Simulation summary

rev-vdW-DF2 run on TiH(NH2)Cl(ads) → TiHCl(ads) + NH2(ads) on mixed-terminated (N/Ti) TiN(100) finished: Ti-N distance in the transition state (breaking bond) = 3.19 Å, magnitude of the transition state's imaginary frequency (rigid slab) = 114 cm-1, net Bader charge on the adsorbate in the transition state = -0.62 e, zero-point correction to the forward barrier = -0.01 eV
rev-vdW-DF2 run on ligand dissociation (Ti(N(CH3)2)Cl2* → TiCl2* + N(CH3)2*) on the Al termination of γ-TiAl(110) finished: Ti-N distance in the transition state (breaking bond) = 3.32 Å, magnitude of the transition state's imaginary frequency (rigid slab) = 116 cm-1, net Bader charge on the adsorbate in the transition state = -1.28 e, zero-point correction to the forward barrier = -0.03 eV
rev-vdW-DF2 run on reaction Ti(N(CH3)2)4* → Ti(N(CH3)2)3* + N(CH3)2* on Si-terminated C54-TiSi2(111) precovered with 8.8 Si per nm², surface cell area 1.82 nm² (remark: the barrier may be far too high, as the path may not begin at the reactant's lowest pose; the search may have missed a lower arrangement of the layer; DFT didn't follow the whole path) finished: Ti-N distance in the transition state (breaking bond) = 1.99 Å, magnitude of the transition state's imaginary frequency (rigid slab) = 16 cm-1, net Bader charge on the adsorbate in the transition state = 0.09 e, zero-point correction to the forward barrier = -0.06 eV